First-principles data

Au4Ga3Sn3 in P3m1, neutral Sn vacancy (site 3 of 3), 40-atom cell / vdW-DF2 / DOS near EF (about ±0.4 eV) 0.363 states/eV per atom
Ba4Sr5Ir in I4/mmm / vdW-DF-cx / DOS near EF (about ±0.4 eV) 0.861 states/eV per atom